{"formula": "TaNb₂Fe₅B₂", "sg": "No. 127", "xc": "DFT (r2SCAN)", "n(B 2p) per atom summed over filled states": 2.7, "barycentre of the filled part of the B 2p band referenced to the Fermi energy [eV]": -4.21}
{"formula": "La₃Pt₈Cu", "sg": "No. 160", "xc": "DFT (r2SCAN)", "n(La 5d) per atom summed over filled states": 2.2, "barycentre of the filled part of the La 5d band referenced to the Fermi energy [eV]": -3.36, "n(La 4f) per atom summed over filled states": 0.2, "barycentre of the filled part of the La 4f band referenced to the Fermi energy [eV]": -2.55, "n(Pt 5d) per atom summed over filled states": 8.9, "barycentre of the filled part of the Pt 5d band referenced to the Fermi energy [eV]": -3.40}